Simulation summary

## Y2MnZnC (P4/mmm)
HSE results
remark: doubtful: it relaxed to a cell whose proportions differ from the given one's by over 8%
magnetization M: 0.7 μB per atom

## Al6MoWCo4 (I4/mmm)
GGA-PBEsol results
magnetization M: 0.0 μB per atom

## paramontroseite VO2 (Pnma), (001) plane strained biaxially by +1%
PBEsol+U results
magnetization M: 0.3 μB per atom

## VMoSSe3 (P3m1)
HSE06+D3(BJ) results
magnetization M: 0.2 μB per atom

## NaMnSe2 (I-4m2)
SCAN results
magnetization M: 1.0 μB per atom

## MnZrF6 (R-3), fixed MnVF6 cell
BLYP results
magnetization M: 0.6 μB per atom

## FeNbF6 (Fm-3m), -1% biaxial strain in the (001) plane
GGA-PBEsol results
magnetization M: 0.4 μB per atom

## spinel MgV2O4 (Fd-3m)
r2SCAN+rVV10 results
remark: not the ground state
magnetization M: 0.6 μB per atom

## 1T-VTe2 (P-3m1), under +4.5% shear between [1-100] and [11-20]
rVV10 results
magnetization M: 0.4 μB per atom

## Ni2SiO4 (Fd-3m), +1.6% biaxial strain in the (110) plane
Hartree-Fock results
magnetization M: 0.6 μB per atom

## CuBrCl (P2_1/m), fixed AgBrCl cell
rVV10+SOC results
magnetization M: 0.3 μB per atom

## Co5Ir (C2/m)
MGGAC results
magnetization M: 1.7 μB per atom

## Y2MoO2 (I4/mmm)
r2SCAN+SOC results
remark: not the ground state
magnetization M: 0.8 μB per atom

## LuCo4Ga (F-43m)
r²SCAN results
magnetization M: 1.1 μB per atom

## Zn3CoN (P4/mmm), uniaxially strained by +2% along [001]
SCAN+rVV10 results
magnetization M: 0.2 μB per atom

## PrScSi (I4/mmm)
PBEsol+U results
magnetization M: 0.9 μB per atom

## Fe6SnSi (P4/mmm)
GGA-PBEsol results
magnetization M: 1.4 μB per atom

## CoCu5 (Cmmm)
PBEsol+SOC results
magnetization M: 0.2 μB per atom

## Zr3V3SiAs2 (P-62m), on the lattice of Zr3Ti3SiAs2
GGA-PBEsol results
magnetization M: 0.3 μB per atom

## Ba2Co3IrAs4 (C222)
r²SCAN results
magnetization M: 0.2 μB per atom

## Ta2CrFe (P4/mmm)
BEEF-vdW results
magnetization M: 0.1 μB per atom

## Ba2CoSn (R3m)
vdW-DF-cx results
magnetization M: 0.1 μB per atom

## CaCuF6 (R-3)
DFT-LDA results
magnetization M: 0.1 μB per atom

## FeCoPt2Ni4 (C222)
optB86b-vdW results
magnetization M: 1.0 μB per atom

## Pd2CoAu (P4/mmm)
HSE results
magnetization M: 0.7 μB per atom

## VAu5 (P2/m)
optB88-vdW results
magnetization M: 0.0 μB per atom

## CoRuPd2Si2 (P-4m2)
HSE12s results
magnetization M: 0.5 μB per atom

## CrAuTe4 (P2/m)
DFT-LDA results
remark: not the ground state
magnetization M: 0.5 μB per atom

## Ti2FeIr2PdAl2 (P-4m2)
WC results
magnetization M: 0.1 μB per atom

## Fe2CoGa (F-43m)
revTPSS results
magnetization M: 1.3 μB per atom
experiment: Fe2CoGa (L2_1, Fm-3m): saturation moment per atom 1.27 μB

## FeTaTe3 (P2_1/m)
r2SCAN+D3(BJ)+SOC results
magnetization M: 0.5 μB per atom

## Sc2MnRu2Sn (C2/m)
GGA-PBEsol results
magnetization M: 0.5 μB per atom